Relaxed structures from a DFT study of Cd on Ga's site at the As core of the 30° Shockley partial in GaAs (F-43m)

They can include metastable forms and reference structures, such as a clean host or a free molecule. Learned potentials proposed many of the starting structures, and made any amorphous part.

The defect in the dipole's cell (As288CdGa287, charge -3), relaxed in r2SCAN:
576
Lattice="21.4436 -19.6645 0.9696 20.3312 19.6645 -0.8532 0 0 16.0337" pbc="T T T"
As 12.491 9.402 -0.356
Ga 28.729 10.237 -0.284
As 17.196 6.131 -0.184
As 24.154 6.126 -0.151
Ga 19.513 6.941 -0.151
Ga 26.459 6.945 -0.204
As 19.488 9.393 -0.161
As 26.431 9.392 -0.207
Ga 14.824 10.211 -0.231
Ga 21.804 10.208 -0.154
As 14.85 12.674 -0.203
Ga 17.256 3.677 -0.121
Ga 24.217 3.676 -0.098
As 21.803 12.657 -0.116
Ga 17.182 13.486 -0.128
Ga 24.116 13.477 -0.141
As 24.135 15.917 -0.064
As 17.241 15.941 -0.041
Ga 19.573 16.774 -0.011
As 13.005 -0.464 0.078
Ga 26.856 -2.856 0.238
Ga 12.989 -2.925 0.251
As 29.292 -6.932 0.406
Ga 10.743 -6.319 0.434
As 10.768 -3.925 0.433
As 31.638 -3.581 0.396
Ga 31.62 -6.064 0.497
As 8.397 -7.001 0.603
Ga 6.102 -2.906 0.713
Ga 33.995 -2.804 0.864
As 6.16 -0.491 0.924
Ga 3.951 0.396 0.978
As 41.184 -0.426 1.111
Ga 38.911 0.412 1.168
As 4.253 2.857 1.243
As 34.155 -0.362 1.282
Ga 6.631 3.665 1.367
As 6.643 6.14 1.395
Ga 34.489 3.749 1.509
As 34.529 6.189 1.537
Ga 8.989 6.926 1.572
Ga 11.327 10.257 1.62
As 9.653 -0.65 1.685
As 11.429 2.781 1.711
As 32.188 2.998 1.677
As 13.69 6.126 1.725
Ga 29.91 7.001 1.671
As 29.898 9.434 1.692
Ga 13.729 3.658 1.799
As 27.623 6.137 1.792
Ga 16.012 6.942 1.805
As 16 9.402 1.787
As 22.968 9.395 1.845
Ga 18.323 10.213 1.84
Ga 25.279 10.219 1.807
As 25.278 12.665 1.841
As 18.439 2.858 1.906
As 25.38 2.859 1.911
Ga 20.745 3.675 1.917
Ga 27.677 3.684 1.852
As 20.684 6.128 1.862
Ga 22.994 6.945 1.854
As 18.336 12.669 1.878
Ga 20.658 13.489 1.899
As 23.218 -0.418 2.049
As 30.036 -0.405 1.956
Ga 11.812 0.335 2.029
Ga 18.601 0.407 2.047
Ga 25.515 0.406 2.011
As 20.701 15.942 1.983
Ga 23.022 16.78 1.968
As 16.324 -0.419 2.067
As 18.727 -16.788 2.217
Ga 21.047 -15.963 2.193
As 21.044 -3.686 2.186
Ga 16.418 -2.873 2.19
Ga 23.353 -2.87 2.192
As 21.111 -13.505 2.262
Ga 16.503 -12.669 2.314
Ga 23.438 -12.693 2.282
As 16.506 -10.22 2.331
As 23.454 -10.231 2.299
Ga 18.815 -9.406 2.291
As 18.792 -6.954 2.268
As 25.767 -6.957 2.314
Ga 14.168 -6.163 2.324
Ga 21.102 -6.139 2.257
As 14.136 -3.716 2.265
As 28.048 -3.676 2.286
Ga 30.368 -2.818 2.323
Ga 11.893 -9.465 2.442
Ga 25.78 -9.418 2.351
As 11.889 -7.042 2.444
Ga 28.091 -6.134 2.383
Ga 9.604 -3.004 2.374
Ga 32.164 0.658 2.378
As 30.451 -10.256 2.49
As 32.79 -6.929 2.537
Ga 7.25 -6.145 2.627
As 7.26 -3.711 2.693
Ga 35.132 -6.147 2.76
As 35.184 -3.689 2.847
Ga 37.541 -2.889 2.944
As 2.799 -0.422 2.979
Ga 0.532 0.412 3.035
Cd 7.57 0.352 3.039
As 37.774 -0.436 3.157
Ga 35.497 0.367 3.251
As 7.845 2.923 3.377
As 35.614 2.856 3.464
Ga 10.191 3.622 3.644
As 10.193 6.107 3.603
Ga 33.383 6.997 3.563
Ga 31.083 3.853 3.692
As 31.053 6.266 3.68
Ga 12.504 6.955 3.703
As 12.504 9.427 3.652
Ga 28.74 10.24 3.715
As 14.938 2.853 3.841
As 28.84 2.866 3.844
As 17.193 6.129 3.825
Ga 26.465 6.957 3.802
As 19.489 9.394 3.847
As 26.436 9.404 3.799
Ga 14.831 10.232 3.779
As 14.848 12.693 3.809
As 21.916 2.856 3.934
Ga 17.248 3.673 3.889
Ga 24.216 3.676 3.91
As 24.16 6.129 3.856
Ga 19.51 6.941 3.858
Ga 21.805 10.212 3.854
As 21.811 12.662 3.89
Ga 17.18 13.494 3.887
Ga 24.124 13.487 3.861
As 24.157 15.929 3.938
Ga 15.121 0.401 4.037
Ga 22.053 0.404 4.043
Ga 28.909 0.386 3.981
As 17.231 15.948 3.981
Ga 19.562 16.779 4.006
As 12.855 -0.439 4.114
As 19.762 -0.415 4.064
As 26.625 -0.419 4.058
As 22.189 -16.789 4.189
Ga 17.579 -15.965 4.239
Ga 24.537 -15.976 4.215
As 17.576 -3.687 4.206
As 24.529 -3.69 4.221
Ga 12.949 -2.892 4.25
Ga 19.873 -2.867 4.179
As 17.643 -13.506 4.302
As 24.595 -13.51 4.286
Ga 19.957 -12.687 4.273
As 19.97 -10.229 4.294
Ga 15.351 -9.405 4.346
Ga 22.288 -9.415 4.298
As 15.328 -6.96 4.329
As 22.268 -6.958 4.272
Ga 17.629 -6.138 4.271
Ga 24.587 -6.144 4.301
Ga 26.845 -2.863 4.255
Ga 26.936 -12.705 4.368
As 13.051 -10.235 4.437
As 26.955 -10.233 4.369
As 29.297 -6.933 4.414
Ga 10.715 -6.19 4.431
As 10.687 -3.765 4.419
As 31.654 -3.581 4.402
Ga 29.288 -9.411 4.47
Ga 31.626 -6.065 4.504
As 8.402 -6.989 4.598
Ga 6.123 -2.859 4.768
Ga 34.035 -2.843 4.858
Ga 32.248 0.653 4.862
Ga 3.947 0.4 5.017
As 6.154 -0.452 5.061
As 41.142 -0.421 5.146
Ga 38.86 0.411 5.211
As 4.254 2.864 5.24
As 34.367 -0.43 5.281
Ga 6.637 3.667 5.347
As 6.647 6.14 5.424
Ga 34.51 3.754 5.488
As 34.539 6.193 5.544
As 32.226 2.978 5.64
Ga 8.995 6.923 5.574
Ga 11.327 10.258 5.63
As 9.394 -0.567 5.686
As 11.415 2.791 5.709
As 13.688 6.125 5.732
Ga 29.906 7.019 5.71
As 29.894 9.452 5.712
Ga 13.717 3.655 5.811
Ga 27.669 3.692 5.83
As 27.62 6.146 5.8
Ga 16.009 6.941 5.814
As 16.001 9.401 5.793
Ga 18.325 10.212 5.849
Ga 25.277 10.217 5.816
As 25.274 12.661 5.847
As 30.237 -0.348 5.95
As 18.434 2.859 5.915
As 25.375 2.86 5.92
Ga 20.741 3.673 5.927
As 20.682 6.126 5.87
Ga 22.993 6.943 5.86
As 22.966 9.394 5.853
As 18.342 12.667 5.884
Ga 20.663 13.489 5.904
Ga 18.577 0.407 6.046
Ga 25.479 0.407 6.047
As 20.71 15.941 5.987
Ga 23.03 16.782 5.965
As 16.29 -0.415 6.061
As 23.192 -0.42 6.074
Ga 11.576 0.328 6.084
As 18.715 -16.789 6.229
Ga 21.039 -15.964 6.201
As 21.039 -3.687 6.2
Ga 16.395 -2.867 6.196
Ga 23.347 -2.871 6.204
As 21.109 -13.505 6.27
Ga 16.509 -12.664 6.32
Ga 23.437 -12.689 6.288
As 16.508 -10.216 6.343
As 23.456 -10.228 6.306
Ga 18.816 -9.404 6.302
As 18.789 -6.952 6.281
As 25.776 -6.949 6.321
Ga 14.155 -6.141 6.331
Ga 21.099 -6.14 6.269
As 14.107 -3.694 6.266
As 28.072 -3.658 6.291
Ga 30.397 -2.782 6.322
Ga 11.88 -9.422 6.445
Ga 25.783 -9.412 6.358
As 11.864 -6.988 6.432
Ga 28.104 -6.121 6.389
Ga 9.535 -2.854 6.434
As 30.452 -10.257 6.501
As 32.787 -6.928 6.55
Ga 7.252 -6.173 6.631
As 7.262 -3.751 6.706
Ga 35.127 -6.145 6.781
As 35.17 -3.685 6.884
Ga 37.523 -2.877 6.966
As 2.774 -0.42 6.99
Ga 7.547 0.298 7.021
Ga 0.523 0.419 7.049
As 37.695 -0.417 7.212
Ga 35.405 0.444 7.339
As 7.795 2.785 7.36
As 35.599 2.901 7.484
Ga 10.158 3.569 7.641
As 10.164 6.068 7.612
Ga 33.376 6.998 7.566
Ga 31.085 3.735 7.676
As 31.072 6.185 7.676
Ga 12.486 6.928 7.708
As 12.494 9.407 7.66
Ga 28.734 10.252 7.728
As 14.932 2.852 7.849
As 28.812 2.889 7.84
As 17.193 6.13 7.834
Ga 26.46 6.952 7.812
As 26.435 9.402 7.808
Ga 14.826 10.215 7.786
As 14.852 12.677 7.816
Ga 28.995 0.445 7.913
As 21.912 2.855 7.944
Ga 17.241 3.673 7.897
Ga 24.215 3.677 7.919
As 24.154 6.129 7.866
Ga 19.51 6.942 7.867
As 19.491 9.397 7.856
Ga 21.809 10.216 7.862
As 21.816 12.669 7.899
Ga 17.184 13.487 7.89
Ga 24.132 13.497 7.866
As 24.166 15.946 7.945
As 26.697 -0.407 8.032
Ga 15.092 0.397 8.038
As 17.244 15.942 7.979
Ga 19.577 16.774 8.01
As 12.819 -0.425 8.108
As 19.726 -0.416 8.076
Ga 22.022 0.402 8.06
As 22.19 -16.784 8.193
Ga 24.538 -15.966 8.205
As 17.556 -3.683 8.214
As 24.54 -3.685 8.226
Ga 19.858 -2.868 8.188
Ga 17.581 -15.96 8.253
As 17.644 -13.502 8.311
As 24.594 -13.503 8.293
Ga 19.959 -12.687 8.282
As 19.974 -10.229 8.301
Ga 22.292 -9.414 8.306
As 15.312 -6.954 8.335
As 22.275 -6.957 8.279
Ga 17.617 -6.135 8.28
Ga 24.593 -6.141 8.307
Ga 12.927 -2.872 8.262
Ga 26.858 -2.856 8.255
Ga 26.932 -12.69 8.375
As 13.035 -10.221 8.439
As 26.952 -10.223 8.38
Ga 15.341 -9.402 8.353
As 29.293 -6.933 8.424
Ga 10.706 -6.161 8.44
As 10.663 -3.737 8.429
As 31.638 -3.582 8.414
Ga 29.287 -9.411 8.477
Ga 31.621 -6.065 8.516
As 8.401 -6.985 8.611
Ga 6.147 -2.872 8.742
Ga 33.994 -2.805 8.882
As 6.248 -0.42 8.98
Ga 3.985 0.405 8.979
As 41.174 -0.428 9.159
Ga 38.903 0.412 9.203
As 4.238 2.867 9.241
As 34.152 -0.363 9.3
Ga 6.615 3.645 9.33
As 6.647 6.123 9.415
Ga 34.49 3.748 9.524
As 34.531 6.188 9.549
Ga 8.989 6.916 9.58
Ga 11.326 10.251 9.638
As 11.41 2.788 9.717
As 32.188 2.999 9.693
As 13.683 6.122 9.741
Ga 29.913 7.007 9.686
As 29.897 9.442 9.704
As 9.424 -0.559 9.813
Ga 13.713 3.655 9.816
As 27.625 6.142 9.807
Ga 16.007 6.939 9.822
As 15.999 9.4 9.804
Ga 25.275 10.215 9.822
As 18.427 2.855 9.923
As 25.382 2.86 9.926
Ga 20.736 3.67 9.935
Ga 27.678 3.687 9.867
As 20.679 6.124 9.879
Ga 22.99 6.942 9.871
As 22.965 9.393 9.862
Ga 18.324 10.214 9.857
As 18.342 12.671 9.895
As 25.271 12.661 9.856
Ga 20.666 13.493 9.914
As 30.036 -0.406 9.972
Ga 25.517 0.407 10.024
As 20.718 15.947 10.001
Ga 23.045 16.782 9.978
As 16.243 -0.414 10.084
As 23.221 -0.418 10.059
Ga 11.602 0.338 10.11
Ga 18.543 0.403 10.062
As 18.727 -16.788 10.236
Ga 21.047 -15.962 10.208
As 21.044 -3.687 10.199
Ga 16.381 -2.865 10.209
Ga 23.352 -2.87 10.206
As 21.111 -13.504 10.28
Ga 16.504 -12.669 10.328
Ga 23.437 -12.691 10.297
As 16.507 -10.22 10.343
As 23.454 -10.231 10.317
Ga 18.816 -9.407 10.306
As 18.792 -6.955 10.28
As 25.767 -6.955 10.332
Ga 14.146 -6.135 10.342
Ga 21.102 -6.14 10.272
As 14.089 -3.688 10.277
As 28.049 -3.677 10.303
Ga 30.368 -2.818 10.34
Ga 25.779 -9.414 10.369
Ga 28.093 -6.135 10.401
Ga 32.162 0.659 10.395
As 30.45 -10.263 10.509
Ga 11.872 -9.402 10.454
As 11.845 -6.957 10.452
Ga 9.528 -2.859 10.459
As 32.789 -6.934 10.556
Ga 7.246 -6.179 10.636
As 7.259 -3.752 10.705
Ga 35.13 -6.15 10.778
As 35.182 -3.692 10.865
Ga 37.539 -2.892 10.962
As 2.852 -0.419 10.996
Ga 7.559 0.368 10.991
Ga 0.565 0.412 11.063
As 37.762 -0.438 11.182
Ga 35.488 0.366 11.272
As 7.781 2.824 11.363
As 35.614 2.854 11.48
Ga 10.154 3.573 11.641
As 10.162 6.069 11.624
Ga 33.38 7.001 11.565
Ga 31.083 3.855 11.707
As 31.052 6.268 11.695
Ga 12.486 6.924 11.72
As 12.492 9.404 11.67
Ga 28.743 10.228 11.732
As 17.187 6.123 11.843
Ga 26.465 6.955 11.817
As 26.436 9.402 11.815
Ga 14.822 10.218 11.795
As 14.845 12.683 11.826
As 14.923 2.845 11.858
As 21.916 2.854 11.948
As 28.84 2.867 11.859
Ga 17.239 3.665 11.908
Ga 24.216 3.674 11.925
As 24.16 6.127 11.871
Ga 19.506 6.938 11.876
As 19.489 9.393 11.863
Ga 21.807 10.213 11.871
As 21.818 12.667 11.907
Ga 17.178 13.489 11.902
Ga 24.136 13.492 11.88
Ga 22.052 0.403 12.047
Ga 28.908 0.386 11.995
As 17.232 15.944 11.996
As 24.175 15.944 11.961
Ga 19.566 16.775 12.018
As 19.761 -0.418 12.055
As 26.626 -0.419 12.071
Ga 15.055 0.392 12.084
As 22.193 -16.788 12.205
Ga 24.536 -15.972 12.221
As 17.572 -3.69 12.208
As 24.53 -3.69 12.235
Ga 19.87 -2.869 12.188
As 12.754 -0.442 12.174
Ga 17.579 -15.965 12.256
As 17.643 -13.506 12.317
As 24.594 -13.509 12.303
Ga 19.957 -12.687 12.29
As 19.97 -10.23 12.309
Ga 22.288 -9.416 12.315
As 15.326 -6.961 12.329
As 22.269 -6.959 12.287
Ga 17.628 -6.14 12.281
Ga 24.586 -6.143 12.317
Ga 12.93 -2.886 12.294
Ga 26.846 -2.863 12.27
Ga 26.934 -12.705 12.376
As 13.048 -10.229 12.426
As 26.954 -10.234 12.384
Ga 15.351 -9.406 12.354
As 29.296 -6.936 12.431
As 31.652 -3.583 12.419
Ga 29.287 -9.415 12.486
Ga 10.685 -6.143 12.478
Ga 31.625 -6.068 12.521
As 10.639 -3.691 12.481
As 8.396 -7.001 12.616
Ga 6.17 -2.905 12.753
Ga 34.032 -2.845 12.875
As 6.345 -0.447 12.943
Ga 32.243 0.655 12.879
Ga 4.054 0.401 13.008
As 41.146 -0.424 13.153
Ga 38.862 0.413 13.224
As 34.359 -0.43 13.3
As 4.251 2.865 13.256
Ga 6.612 3.663 13.356
As 6.647 6.133 13.426
Ga 34.509 3.755 13.499
As 34.537 6.193 13.549
Ga 8.99 6.916 13.595
Ga 11.325 10.252 13.647
As 11.382 2.773 13.738
As 32.225 2.979 13.656
Ga 29.905 7.012 13.728
As 29.894 9.443 13.731
Ga 13.711 3.634 13.83
Ga 27.669 3.689 13.845
As 13.674 6.106 13.754
As 27.618 6.142 13.816
Ga 16.001 6.93 13.831
As 15.994 9.392 13.809
Ga 25.273 10.205 13.833
As 18.44 2.856 13.928
As 25.374 2.859 13.935
Ga 20.745 3.672 13.942
As 20.682 6.124 13.885
Ga 22.993 6.939 13.875
As 22.962 9.388 13.87
Ga 18.321 10.206 13.864
As 25.263 12.647 13.871
As 18.34 12.662 13.9
Ga 20.662 13.486 13.92
As 16.33 -0.426 14.047
As 30.233 -0.348 13.966
Ga 18.607 0.405 14.043
As 20.71 15.94 14.001
Ga 23.032 16.778 13.986
As 23.194 -0.421 14.081
Ga 25.48 0.405 14.06
As 18.719 -16.788 14.246
Ga 21.045 -15.964 14.221
As 21.041 -3.688 14.209
Ga 16.413 -2.878 14.207
Ga 23.348 -2.871 14.217
Ga 11.632 0.35 14.232
As 21.109 -13.505 14.288
Ga 16.508 -12.666 14.333
Ga 23.436 -12.691 14.307
As 23.455 -10.229 14.324
Ga 18.816 -9.406 14.315
As 18.791 -6.955 14.29
As 25.775 -6.948 14.336
Ga 14.167 -6.165 14.342
Ga 21.1 -6.141 14.282
As 14.129 -3.72 14.271
As 28.071 -3.657 14.307
Ga 30.395 -2.781 14.338
As 16.508 -10.219 14.351
Ga 11.886 -9.452 14.442
Ga 25.781 -9.411 14.372
As 11.878 -7.024 14.422
Ga 28.103 -6.121 14.405
As 30.45 -10.264 14.519
As 32.786 -6.933 14.567
Ga 7.243 -6.215 14.647
Ga 9.544 -3.031 14.596
As 7.237 -3.792 14.732
Ga 35.126 -6.148 14.796
As 35.169 -3.688 14.899
Ga 37.521 -2.878 14.979
As 2.825 -0.422 14.969
Ga 0.556 0.415 15.031
Ga 7.337 0.37 15.05
As 9.55 -0.649 15.219
As 37.691 -0.417 15.222
Ga 35.402 0.447 15.352
As 7.762 2.812 15.38
As 35.597 2.905 15.498
As 10.155 6.061 15.637
Ga 33.38 6.983 15.576
Ga 10.155 3.562 15.682
Ga 31.083 3.731 15.694
As 31.072 6.18 15.694
Ga 12.482 6.921 15.731
Ga 28.992 0.444 15.931
As 14.95 2.849 15.866
As 28.81 2.887 15.858
As 26.693 -0.408 16.05
Ga 15.235 0.406 16.048
As 21.916 2.854 15.959
As 19.747 -0.417 16.081
Ga 22.037 0.401 16.071
As 22.198 -16.788 16.212
Ga 24.546 -15.976 16.244
As 17.575 -3.692 16.223
As 24.538 -3.684 16.242
Ga 19.872 -2.869 16.201
Ga 17.581 -15.959 16.269
As 17.641 -13.501 16.328
As 24.596 -13.511 16.31
Ga 19.957 -12.686 16.3
As 19.972 -10.228 16.318
Ga 22.29 -9.413 16.323
As 15.326 -6.97 16.346
As 22.272 -6.956 16.295
Ga 17.627 -6.143 16.293
Ga 24.592 -6.141 16.324
Ga 26.93 -12.693 16.388
As 13.042 -10.243 16.442
As 26.952 -10.225 16.391
Ga 15.346 -9.417 16.366
Ga 29.286 -9.41 16.494
